formula, functional, remark, "energy change of the surface reaction, each species adsorbed on its own [eV]"
the reaction Al(N(CH3)2)Cl* → AlCl* + N(CH3)2* on Al/Cu-terminated θ-CuAl2(101), RPBE//rev-vdW-DF2, this method puts whole depositions too far uphill, 0.10